First-principles data

* La3As2Se (Immm): HISS average volume per atom 29 A^3/atom
* trigonal CdHg$_3$Zn$_2$Se$_6$ (P3m1, No. 156): DFT (PBEsol) (remark: without LO-TO splitting) highest optical phonon frequency at Γ 220 cm-1
* orthorhombic Ta$_3$VW$_4$ (Cmmm, No. 65): DFT (PBEsol) average volume per atom 16 A^3/atom
* rhombohedral InGaSe$_2$ (R3m, No. 160): TASK m$_h$* (harmonic average over directions) 0.427 m_e
* tetragonal SrRhSi$_3$ (I4mm, No. 107): rev-vdW-DF2 average volume per atom 18 A^3/atom
* Sr2AuAs (Fm-3m): WC (remark: without LO-TO splitting) highest optical phonon frequency at Γ 133 cm-1
* tetragonal Li4OBrI (I4mm): HSE06 hybrid DFT ρ$_{calc}$ 3.483 g/cm^3, mean nearest-neighbour (NN) spacing 2.173 Å, unit cell dimension a 3.976 Å, c lattice constant 15.12 Å, average distance from the Li site to its first coordination shell 1.946 Å
* cubic Zn$_3$GaN$_4$ (P$\bar{4}$3m, No. 215): MS2 calculated VBM–CBM gap 0.0 eV